Formula & Symmetry & System & Theory & Remark & Result \\
\hline
RbCuGaF6 & C2 & - & DFT-r2SCAN & - & rms vibrational amplitude of Rb in the a direction at 298 K 0.154 Å; rms displacement of Rb along the b axis at 298 K 0.157 Å; rms thermal displacement of Rb atoms parallel to c at 298 K 0.116 Å; rms vibrational amplitude of Cu in the a direction at 298 K 0.115 Å; rms displacement of Cu along the b axis at 298 K 0.103 Å; rms thermal displacement of Cu atoms parallel to c at 298 K 0.138 Å \\
tetragonal CuOSeY & P4/nmm & vanadium-on-Cu substitution & r2SCAN with HSE06 band edges & - & charge-state transition level (+/2+) referenced to the VBM 0.73 eV; charge-state transition level (+/2+) under the CBM 1.70 eV \\
tetragonal AuLa4 & I4/mmm & 197Au nuclear gamma resonance (NGR) spectrum & DFT-r2SCAN & - & nuclear quadrupole splitting of Au -1.40 mm/s; electric field gradient Vzz at Au -13.2 ×10²¹ V/m²; EFG asymmetry parameter η at the Au site 0.00 \\
rhombohedral Bi4Se3Te3 & R3m & p-type transport & r2SCAN with spin–orbit coupling & The undoped crystal's own electrons and holes change the coefficient by 10 μV/K or more up to 10¹⁹ per cm³ at 300 K, up to 10²⁰ at 600 K and up to 10²⁰ at 900 K, and the second set's often at heavier doping and lower temperature too. Those values hang on the gap, and on giving electrons and holes the same relaxation time. r2SCAN usually makes a gap too narrow. HSE06 gives these bands a gap of 0.17 eV & 600 K Seebeck coefficient when doped to 1e+18 carriers per cubic centimeter 38 μV K⁻¹; 600 K Seebeck coefficient when doped to 1e+19 carriers per cubic centimeter 110 μV K⁻¹ \\
tetragonal AuCu2GeS4 & I-42m & - & DFT-r2SCAN & - & electric field gradient Vzz at Au 8.14 ×10²¹ V/m²; EFG asymmetry parameter η at the Au site 0.00 \\
Ba2AuGa5 & Cmcm & - & DFT-r2SCAN & - & electric field gradient Vzz at Au 51.0 ×10²¹ V/m²; EFG asymmetry parameter η at the Au site 0.44; magnitude of the Au quadrupole coupling constant 674 MHz; position of the highest-frequency peak in the gold NQR spectrum 348 MHz \\
orthorhombic AuPtY & Cmcm & - & DFT-r2SCAN & - & magnitude of the Au quadrupole coupling constant 234 MHz; position of the highest-frequency peak in the gold NQR spectrum 117 MHz \\
monoclinic Cu2O14Sr9Zn4 & C2/m & neutral missing Zn atom, Wyckoff position 4i (0.39, 0, 0.8), Zn-rich limit & DFT-r2SCAN & ends as Cu on Zn's site, 4.7 Å from a vacancy of Cu & change in total magnetic moment 0.0 μB \\
ZnTe (110) deposited on trigonal SiO2 (01-11) & - & - & r2SCAN+rVV10 with HSE06 band edges & this method missed its lab check & barrier height for holes going from ZnTe to SiO2 3.90 eV; barrier height for electrons going from SiO2 to ZnTe -1.93 eV \\
rhombohedral CsF6Po & R-3m & - & DFT-r2SCAN & - & energy separation to the next valence band of the same spin 0.00 eV \\
orthorhombic Ag2F2O6Se2Zr & Cmce & vanadium-on-Zr substitution & r2SCAN with HSE06 band edges & - & zero-phonon line (ZPL) for electron capture at q = 0 2.18 eV; Franck–Condon shift for electron capture at charge 0 1.12 eV; avg. phonon energy (e⁻ capture at q = 0) 56 meV; classical barrier for nonradiative electron capture in the 0 charge state 0.25 eV; vertical emission energy for radiative electron capture by the 0 state 1.06 eV; emission FWHM at 300 K for electron capture in charge state 0 0.66 eV \\
BaPd2PtGa4 & R-3m & - & DFT-r2SCAN & - & electric field gradient Vzz at Pt -1.74 ×10²¹ V/m²; EFG asymmetry parameter η at the Pt site 0.00 \\
tetragonal IrMn2RuSi2Ti2 & P-4m2 & 193Ir nuclear gamma resonance (NGR) spectrum & DFT-r2SCAN & - & nuclear quadrupole splitting of Ir -0.04 mm/s; electric field gradient Vzz at Ir -0.28 ×10²¹ V/m²; EFG asymmetry parameter η at the Ir site 0.00 \\
trigonal Ge2Sb2Te5 & - & p-type transport & r2SCAN with spin–orbit coupling & The undoped crystal's own electrons and holes change the coefficient by 10 μV/K or more up to 10¹⁸ per cm³ at 300 K, up to 10¹⁹ at 600 K and up to 10²⁰ at 900 K, and the second set's often at heavier doping and lower temperature too. Those values hang on the gap, and on giving electrons and holes the same relaxation time. r2SCAN usually makes a gap too narrow. HSE06 gives these bands a gap of 0.25 eV & 300 K Seebeck coefficient when doped to 1e+21 carriers per cubic centimeter 33 μV K⁻¹ \\
triclinic O12Y4Zr3 & P-1 & Zr self-interstitial, defect formation energy minimized over growth conditions & r2SCAN with HSE06 band edges & - & formation energy for EF in the middle of the band gap -0.65 eV \\
tetragonal Cr2FeV3 & P4/mmm & - & r2SCAN with spin–orbit coupling & - & magnetic anisotropy energy density 0.028 MJ/m³; magnetic anisotropy ΔE 0.0022 meV per magnetic atom \\
monoclinic NSn2Sr2 & P2_1/m & - & r2SCAN+rVV10 & - & elastic stiffness C15 -1.2 GPa \\
BaSrTi2O6 (100) [perovskite (110)]/Gd2O3 (110) & - & - & r2SCAN+rVV10 & - & dipole-induced potential shift at the interface 1.32 eV \\
Ho(OH)2Cl & P21/m & at 300 K & r2SCAN+rVV10 & - & lattice thermal conductivity κL of an individual 100 nm crystallite along the c axis 1.9 W/mK \\
orthorhombic Al2Ca2Hf2O9 & Pbcn & Mg-on-Al substitution, defect formation energy minimized over growth conditions & r2SCAN with HSE06 band edges & - & formation energy at the VBM for charge state +2 0.82 eV \\
NaBa3IrO6 & R-3c & - & DFT-r2SCAN & - & asymptotic Curie temperature 5.5 K \\
monoclinic Au2IrSr8 & C2/m & 193Ir nuclear gamma resonance (NGR) spectrum & r2SCAN+rVV10 & - & nuclear quadrupole splitting of Ir 0.68 mm/s; electric field gradient Vzz at Ir 3.98 ×10²¹ V/m²; EFG asymmetry parameter η at the Ir site 0.84 \\
rhombohedral Ba2GaZn & R3m & - & r2SCAN+rVV10 & - & energy above hull (E_hull) 16 meV per atom; atomization energy per atom 2.62 eV atom⁻¹; electronic DOS g(EF) 0.56 per eV per atom; bare electronic specific heat coefficient γ 5.32 mJ/(mol K²); mass density 4.36 g/cm^3 \\
rhombohedral Cd4S5Zn & R3m & p-type transport & r2SCAN with spin–orbit coupling & - & (S²σ/τ)_max at T = 300 K 10 ×10¹⁰ W/(m K² s); (S²σ/τ)_max at T = 600 K 32 ×10¹⁰ W/(m K² s); (S²σ/τ)_max at T = 900 K 58 ×10¹⁰ W/(m K² s) \\
tetragonal Ag2O4Sr & I4_1/a & p-type transport & HSE06 with spin–orbit coupling & The holes are so heavy that they may hop rather than move in bands, which the calculation assumes & 600 K Seebeck coefficient when doped to 1e+18 carriers per cubic centimeter 836 μV K⁻¹; 600 K Seebeck coefficient when doped to 1e+19 carriers per cubic centimeter 638 μV K⁻¹; 600 K Seebeck coefficient when doped to 1e+20 carriers per cubic centimeter 439 μV K⁻¹; 600 K Seebeck coefficient when doped to 1e+21 carriers per cubic centimeter 242 μV K⁻¹ \\
orthorhombic Co5Ga7Y & Imm2 & - & r2SCAN with spin–orbit coupling & - & magnetic anisotropy energy density 0.021 MJ/m³; magnetic anisotropy ΔE 0.0047 meV per magnetic atom \\
tetragonal Au2CrPd5 & I4/mmm & - & DFT-r2SCAN & - & electric field gradient Vzz at Au 9.49 ×10²¹ V/m²; EFG asymmetry parameter η at the Au site 0.24 \\
orthorhombic FeIrNi4 & Cmmm & - & r2SCAN with spin–orbit coupling & - & orbital moment of Fe for a-axis magnetisation 0.074 μB; orbital moment of Ir for a-axis magnetisation 0.090 μB; Fe orbital moment for magnetization along the c axis 0.068 μB; Ir orbital moment for magnetization along the c axis 0.108 μB \\
trigonal C2Ga2MnTi3 & P3m1 & - & r2SCAN with spin–orbit coupling & - & magnetic anisotropy energy density -0.14 MJ/m³; magnetic anisotropy ΔE -0.089 meV per magnetic atom \\
tetragonal CoFeIr & I4mm & 193Ir nuclear gamma resonance (NGR) spectrum & DFT-r2SCAN & - & nuclear quadrupole splitting of Ir 0.46 mm/s; electric field gradient Vzz at Ir 2.96 ×10²¹ V/m²; EFG asymmetry parameter η at the Ir site 0.00 \\
orthorhombic CsF2O2P & Pnma & p-type transport & HSE06 with spin–orbit coupling & The holes are so heavy that they may hop rather than move in bands, which the calculation assumes & (S²σ/τ)_max at T = 300 K 3.8 ×10¹⁰ W/(m K² s); (S²σ/τ)_max at T = 600 K 3.0 ×10¹⁰ W/(m K² s); (S²σ/τ)_max at T = 900 K 2.5 ×10¹⁰ W/(m K² s) \\
3R-CuGaO2 & - & Mg-on-Ga substitution, defect formation energy minimized over growth conditions & r2SCAN with HSE06 band edges & further charges may be stable & formation energy for EF in the middle of the band gap -0.03 eV \\